spin-polarised G0W0@r2SCAN+U (with r2SCAN+U's spin-orbit coupling added) predicts that Y2MnFeO6 (space group P21/c) (start: r²SCAN+U) has an energy of the lowest empty d state above the CBM (G0W0 on r2SCAN+U, with SOC) of 0.00 eV.